Simulation summary

| Compound | Space group | Case | Theory | Remark | Result | observed |
|---|---|---|---|---|---|---|
| La$_4$Se$_3$S$_3$ | Pm, no. 6 | (1,1) superlattice | HLE17 | - | photon energy at which the absorption coefficient reaches 10 μm⁻¹ 1.613 eV; reflectance (589 nm) 27.94 %; real part of the complex refractive index at 589 nm 2.865; absorption index k at 589 nm 0.982; real part of the complex refractive index at 193 nm 2.256; absorption index k at 193 nm 1.787 | - |
| ZnSiO$_3$ (zinc metasilicate) | R3c, no. 161 | - | r2SCAN meta-GGA | - | photon energy at which the absorption coefficient reaches 10 μm⁻¹ 6.192 eV; reflectance (589 nm) 9.639 %; real part of the complex refractive index at 589 nm 1.901; absorption index k at 589 nm 0.000; real part of the complex refractive index at 193 nm 2.201; absorption index k at 193 nm 0.179 | ZnSiO3 (amorphous): refractive index 1.65 (at 589 nm) |
| CuAgSc2S4 | P2221 | 2 + 2 superlattice | HSE12s | - | photon energy at which the absorption coefficient reaches 10 μm⁻¹ 3.398 eV; reflectance (589 nm) 19.71 %; real part of the complex refractive index at 589 nm 2.597; absorption index k at 589 nm 0.000; real part of the complex refractive index at 193 nm 2.135; absorption index k at 193 nm 1.220 | - |
| SnGeSe4 | I-4 | 1 + 1 superlattice | GW (G0W0@r2SCAN) | - | photon energy at which the absorption coefficient reaches 10 μm⁻¹ 3.090 eV; reflectance (589 nm) 21.63 %; real part of the complex refractive index at 589 nm 2.739; absorption index k at 589 nm 0.000; real part of the complex refractive index at 193 nm 2.019; absorption index k at 193 nm 1.914 | - |
| Al2Te3 | I41md | - | DFT (PBEsol) | - | photon energy at which the absorption coefficient reaches 10 μm⁻¹ 2.677 eV; reflectance (589 nm) 28.61 %; real part of the complex refractive index at 589 nm 3.298; absorption index k at 589 nm 0.074; real part of the complex refractive index at 193 nm 1.301; absorption index k at 193 nm 2.241 | - |
| AgAuO$_2$ | P2/m, no. 10 | (1,1) superlattice | HSE06+D3(BJ) | - | photon energy at which the absorption coefficient reaches 10 μm⁻¹ 1.077 eV; reflectance (589 nm) 35.00 %; real part of the complex refractive index at 589 nm 3.505; absorption index k at 589 nm 1.129; real part of the complex refractive index at 193 nm 1.813; absorption index k at 193 nm 1.316 | - |
| Al2SbAs | Cmmm | 3 + 3 superlattice | sX-LDA | - | photon energy at which the absorption coefficient reaches 10 μm⁻¹ 2.652 eV; reflectance (589 nm) 31.96 %; real part of the complex refractive index at 589 nm 3.599; absorption index k at 589 nm 0.087; real part of the complex refractive index at 193 nm 1.005; absorption index k at 193 nm 2.447 | - |
| Ga$_2$S$_2$Te | I4$_1$md, no. 109 | - | HSE06 hybrid DFT | - | photon energy at which the absorption coefficient reaches 10 μm⁻¹ 3.412 eV; reflectance (589 nm) 18.96 %; real part of the complex refractive index at 589 nm 2.542; absorption index k at 589 nm 0.000; real part of the complex refractive index at 193 nm 2.546; absorption index k at 193 nm 1.873 | - |
| KTaO3 | Pm-3m | - | RS-DDH | - | photon energy at which the absorption coefficient reaches 10 μm⁻¹ 4.509 eV; reflectance (589 nm) 13.42 %; real part of the complex refractive index at 589 nm 2.156; absorption index k at 589 nm 0.000; real part of the complex refractive index at 193 nm 2.277; absorption index k at 193 nm 1.103 | refractive index 2.24 (cubic perovskite, single crystal, paraelectric phase) |
| PbSeS | P2/m, no. 10 | (1,1) superlattice | HSE06 hybrid DFT | - | photon energy at which the absorption coefficient reaches 10 μm⁻¹ 1.662 eV; reflectance (589 nm) 25.32 %; real part of the complex refractive index at 589 nm 2.903; absorption index k at 589 nm 0.562; real part of the complex refractive index at 193 nm 1.584; absorption index k at 193 nm 1.878 | - |
| Mg$_2$PN$_3$ | Cmc2$_1$, no. 36 | - | DFT (PBEsol) | - | photon energy at which the absorption coefficient reaches 10 μm⁻¹ 4.940 eV; reflectance (589 nm) 13.62 %; real part of the complex refractive index at 589 nm 2.170; absorption index k at 589 nm 0.000; real part of the complex refractive index at 193 nm 2.610; absorption index k at 193 nm 0.918 | - |
| HfSnS4 | C2/m | - | r2SCAN+D3(BJ) | - | photon energy at which the absorption coefficient reaches 10 μm⁻¹ 2.169 eV; reflectance (589 nm) 29.44 %; real part of the complex refractive index at 589 nm 3.317; absorption index k at 589 nm 0.410; real part of the complex refractive index at 193 nm 2.763; absorption index k at 193 nm 2.045 | - |
| SrCaTi$_2$O$_6$ | P4/mmm, no. 123 | (2,2) superlattice | r2SCAN meta-GGA | - | photon energy at which the absorption coefficient reaches 10 μm⁻¹ 3.123 eV; reflectance (589 nm) 18.70 %; real part of the complex refractive index at 589 nm 2.524; absorption index k at 589 nm 0.000; real part of the complex refractive index at 193 nm 1.725 | - |
| Tl2Ag2SeS | P4mm | 1 + 1 superlattice | rev-vdW-DF2 | - | photon energy at which the absorption coefficient reaches 10 μm⁻¹ 0.941 eV; reflectance (589 nm) 40.21 %; real part of the complex refractive index at 589 nm 3.962; absorption index k at 589 nm 1.373; real part of the complex refractive index at 193 nm 1.383; absorption index k at 193 nm 2.102 | - |
| Ge | P43212 | - | DFT-LDA | - | photon energy at which the absorption coefficient reaches 10 μm⁻¹ 0.986 eV; reflectance (589 nm) 66.03 %; real part of the complex refractive index at 589 nm 5.751; absorption index k at 589 nm 4.706; real part of the complex refractive index at 193 nm 0.775; absorption index k at 193 nm 2.581 | Ge (Fd-3m): refractive index 4.02 (at 400 nm) |
| Ag4Si2TeSSe4 | Pmc2_1, no. 26 | superlattice, 2/2 stacking | r2SCAN meta-GGA | - | photon energy at which the absorption coefficient reaches 10 μm⁻¹ 2.229 eV; reflectance (589 nm) 28.97 %; real part of the complex refractive index at 589 nm 3.301; absorption index k at 589 nm 0.297; real part of the complex refractive index at 193 nm 1.971; absorption index k at 193 nm 1.653 | - |
| Cu4Ge2TeSSe4 | Cm, no. 8 | superlattice, 1/1 stacking | HSE06 hybrid DFT | - | photon energy at which the absorption coefficient reaches 10 μm⁻¹ 1.472 eV; reflectance (589 nm) 34.08 %; real part of the complex refractive index at 589 nm 3.281; absorption index k at 589 nm 1.258; real part of the complex refractive index at 193 nm 2.309; absorption index k at 193 nm 1.569 | - |
| Cs6TeSe5 | P31m | - | DFT (PBEsol) | - | photon energy at which the absorption coefficient reaches 10 μm⁻¹ 2.721 eV; reflectance (589 nm) 16.75 %; real part of the complex refractive index at 589 nm 2.386; absorption index k at 589 nm 0.018; real part of the complex refractive index at 193 nm 1.688; absorption index k at 193 nm 1.066 | - |
| InBiV$_2$O$_8$ | P2/c, no. 13 | (2,2) superlattice | DFT (PBEsol) | - | photon energy at which the absorption coefficient reaches 10 μm⁻¹ 2.339 eV; reflectance (589 nm) 26.94 %; real part of the complex refractive index at 589 nm 3.150; absorption index k at 589 nm 0.156; real part of the complex refractive index at 193 nm 2.222 | - |
| KInO$_2$ | P6$_3$/mmc, no. 194 | - | r2SCAN meta-GGA | - | photon energy at which the absorption coefficient reaches 10 μm⁻¹ 3.996 eV; reflectance (589 nm) 10.52 %; real part of the complex refractive index at 589 nm 1.960; absorption index k at 589 nm 0.000; real part of the complex refractive index at 193 nm 2.236; absorption index k at 193 nm 0.525 | - |
| Sr$_2$MgZnP$_2$F$_2$ | P-4m2, no. 115 | (1,1) superlattice | mBEEF | - | photon energy at which the absorption coefficient reaches 10 μm⁻¹ 3.490 eV; reflectance (589 nm) 20.67 %; real part of the complex refractive index at 589 nm 2.667; absorption index k at 589 nm 0.000; real part of the complex refractive index at 193 nm 1.256; absorption index k at 193 nm 2.183 | - |
| BiNbO$_4$ (bismuth niobate) | Cmc2$_1$, no. 36 | - | HSE06 hybrid DFT | - | photon energy at which the absorption coefficient reaches 10 μm⁻¹ 4.648 eV; reflectance (589 nm) 15.55 %; real part of the complex refractive index at 589 nm 2.302; absorption index k at 589 nm 0.000; real part of the complex refractive index at 193 nm 2.753; absorption index k at 193 nm 1.383 | - |
| LaAgO$_3$ | Ama2, no. 40 | - | DFT (PBEsol) | - | photon energy at which the absorption coefficient reaches 10 μm⁻¹ 1.793 eV; reflectance (589 nm) 32.71 %; real part of the complex refractive index at 589 nm 3.182; absorption index k at 589 nm 1.195; real part of the complex refractive index at 193 nm 2.061; absorption index k at 193 nm 0.998 | - |
| CaBiSbO$_4$ | Cm, no. 8 | (1,1) superlattice | revM06 | - | photon energy at which the absorption coefficient reaches 10 μm⁻¹ 5.530 eV; reflectance (589 nm) 12.70 %; real part of the complex refractive index at 589 nm 2.107; absorption index k at 589 nm 0.000; real part of the complex refractive index at 193 nm 3.080; absorption index k at 193 nm 0.633 | - |
| GeSe2 | I-42d | - | GW (G0W0@r2SCAN) | - | photon energy at which the absorption coefficient reaches 10 μm⁻¹ 3.356 eV; reflectance (589 nm) 21.37 %; real part of the complex refractive index at 589 nm 2.720; absorption index k at 589 nm 0.000; real part of the complex refractive index at 193 nm 2.130; absorption index k at 193 nm 2.092 | GeSe2 (phase not stated): refractive index 2.65 (at 589 nm, least principal value) |
| β-RbCuC$_2$ | - | - | HSE06 hybrid DFT | - | photon energy at which the absorption coefficient reaches 10 μm⁻¹ 3.254 eV; reflectance (589 nm) 10.72 %; real part of the complex refractive index at 589 nm 1.974; absorption index k at 589 nm 0.000; real part of the complex refractive index at 193 nm 1.221; absorption index k at 193 nm 0.434 | - |
| AlGaS2Te | Pmm2 | 2 + 2 superlattice | DFT (PBEsol) | - | photon energy at which the absorption coefficient reaches 10 μm⁻¹ 2.608 eV; reflectance (589 nm) 26.02 %; real part of the complex refractive index at 589 nm 3.083; absorption index k at 589 nm 0.000; real part of the complex refractive index at 193 nm 2.054; absorption index k at 193 nm 1.899 | - |
| CdCN$_2$ (cadmium cyanamide) | R-3m, no. 166 | - | r2SCAN meta-GGA | - | photon energy at which the absorption coefficient reaches 10 μm⁻¹ 4.375 eV; reflectance (589 nm) 13.30 %; real part of the complex refractive index at 589 nm 2.148; absorption index k at 589 nm 0.000; real part of the complex refractive index at 193 nm 1.927; absorption index k at 193 nm 1.215 | - |
| KNaNb$_2$O$_6$ (potassium sodium niobate) | P4mm, no. 99 | (1,1) superlattice | DFT (PBEsol) | doubtful: two programs disagree under PBEsol | photon energy at which the absorption coefficient reaches 10 μm⁻¹ 2.626 eV | - |
| Mg$_2$SnGeO$_6$ | C2/m, no. 12 | (1,1) superlattice | GW (G0W0@r2SCAN) | - | photon energy at which the absorption coefficient reaches 10 μm⁻¹ 5.884 eV; reflectance (589 nm) 8.732 %; real part of the complex refractive index at 589 nm 1.839; absorption index k at 589 nm 0.000; real part of the complex refractive index at 193 nm 2.099; absorption index k at 193 nm 0.239 | - |
| ZrSnSi$_2$O$_8$ | P2/c, no. 13 | (2,2) superlattice | DFT (PBEsol) | - | photon energy at which the absorption coefficient reaches 10 μm⁻¹ 3.874 eV; reflectance (589 nm) 14.31 %; real part of the complex refractive index at 589 nm 2.217; absorption index k at 589 nm 0.000; real part of the complex refractive index at 193 nm 2.456; absorption index k at 193 nm 0.574 | - |
| ScGaInAlN$_4$ | Pm, no. 6 | (1,1) superlattice | r2SCAN meta-GGA | doubtful: the cells may differ in a second way, such as a distortion that only some of them made, so their differences needn't come from the stated change | photon energy at which the absorption coefficient reaches 10 μm⁻¹ 3.690 eV | - |